DFT results

1. bixbyite In2O3, oxygen-site nitrogen adjacent to indium-site silicon (NO–SiIn), charge +3, spin 1/2, on the In site with 6 O at a mean 2.19 Å, about C1 symmetry, nucleus: In with 5 O at 2.09 to 2.31 Å, 3.56 Å from the atom with the most spin: DD-PBE0 on HSE06 geometries (remark: the isotropic part lacks core polarization) ¹¹⁵In isotropic hyperfine constant -16.5 MHz, ¹¹⁵In anisotropic HF coupling A_aniso (A∥ = A_iso + 2A_aniso) -0.14 MHz
2. GaP, phosphorus-site chlorine (ClP), charge +2, no free-carrier scattering, 1e20 defects/cm³: r2SCAN + T-matrix and Boltzmann transport (remark: this method missed its lab check on dopants that give free carriers; the defect's scattering is probably a little low) κ_lat at 300 K with the defect modeled as a pure force-constant perturbation 36.7 W m⁻¹ K⁻¹
3. amorphous In-Ga-Zn-O (In:Ga:Zn = 4:2:3), O atom (bonded to 1 In and 2 Ga; to 2 In and 1 Ga without the defect; 3.94 Å from the defect) at an O vacancy (charge +2; the missing O was bonded to 1 In, 1 Ga and 2 Zn; nearest metals Zn at 2.3 Å, Zn at 2.3 Å, Ga at 2.9 Å, Ga at 3.2 Å and In at 3.7 Å): DFT (r2SCAN) (remark: such values missed their lab check; a learned potential made the glass; includes a lasting rearrangement of the glass) ¹⁷O NMR quadrupolar coupling parameter C_Q 4.33 MHz, EFG tensor asymmetry 0.14
4. initially clean Cu(111) after adsorption of 4.6 S atoms per nm², 0.66 nm² cell: r2SCAN+rVV10 average Bader charge of added S at an fcc hollow site, bonded to 3 Cu -0.59 e, mean bonded S–Cu interatomic distance for added sulfur occupying an fcc hollow and attached to 3 Cu 2.197 Å
5. tetragonal P42/nmc HfO2 with Gd substituting 12.5% of the cation sites and charge-compensating vacancies on 3.12% of the O sites, clamped to the polar phase's (001) plane at 0% biaxial strain, in its own lowest orientation, one quasi-random Hf28Gd4O62 cell: DFT (r2SCAN) (remark: not checked against measurements; the tetragonal cell is distorted, and is tetragonal only on average; 4f levels left out) calculated VBM–CBM gap (counting any defect levels) 4.7 eV
6. the reaction Co(CH3CH(CH2)NC(CH3)NCH(CH3)CH3)* → Co* + CH3CH(CH2)NC(CH3)NCH(CH3)CH3* on Co/Si-terminated CoSi(100): harmonic transition-state theory on RPBE//rev-vdW-DF2 (remark: DFT didn't follow the whole path) log10 k_fwd (s⁻¹) at 200 °C 0.9, log10 k_fwd (s⁻¹) at 300 °C 2.9, log10 k_fwd (s⁻¹) at 400 °C 4.3, log₁₀(k_−1/s⁻¹), reverse step, per site with θ = 1 for each reacting adsorbate, T = 300 °C 5.5
7. regular Si-N bond near the interface of Si2N2O on Si(001), 2.2 Å into the amorphous Si2N2O from interface 1, total charge 0, reaction: Si-N + HF → Si-F + H-N: DFT (r2SCAN) (remark: one path at one site in one model; the bonds that change differ from those named; may include a change elsewhere in the stack; not checked against measurements) ΔE_rxn -1.83 eV
8. a-Al2O3 (7.2 OH/nm²), Mo(CO)6 adsorbed on a full inhibitor layer of hexafluoroacetylacetone (enol) (bound by Hhfac + OH* → C5HO2F6* + H2O; 2.7 per nm²), less one molecule per cell,, 1.11 nm² cell: rev-vdW-DF2//r2SCAN+rVV10 (remark: not checked against measurements; one patch of a glass that a learned potential made; the slab has a lower form) non-dissociative adsorption energy (negative if bound) -0.35 eV